LDA predicts that orthorhombic Cd<sub>2</sub>ZnS<sub>2</sub>Se (Imm2, #44) (remark: doubtful: it includes the strain energy of another functional's geometry) has a formation energy of -0.68 eV per atom. PBEsol predicts that PbBi3O7 (C2221) has a formation energy of -1.12 eV per atom. PET-OMat-S+D3(BJ) (machine-learned potential) predicts that Au2N4TeSe (P-1) (P-1 order with 67% unlike pairs) (remark: doubtful: it relaxed to a cell whose proportions differ from the given one's by over 8%) has a formation energy of -0.03 eV per atom. SevenNet-l3i5 (machine-learned potential) gives trigonal La<sub>2</sub>STeH<sub>2</sub> (P-3m1, #164) a formation energy of -1.43 eV per atom. HSE06 predicts that CuAlTe2 (P42/m) has a formation energy of -0.40 eV per atom. r2SCAN predicts that monoclinic Ba<sub>2</sub>Li<sub>4</sub>Sn<sub>2</sub>SeS<sub>5</sub>Te<sub>2</sub> (Cm, #8) (remark: doubtful: it includes the strain energy of another functional's geometry) has a formation energy of -1.32 eV per atom. HSE06 gives rhombohedral Hf<sub>2</sub>ZrN<sub>2</sub> (R3m, #160) (remark: doubtful: it includes the strain energy of another functional's geometry) a formation energy of -1.61 eV per atom. HSE06 predicts that monoclinic NbZnCd<sub>2</sub>In<sub>3</sub> (C2/m, #12) has a formation energy of -0.02 eV per atom.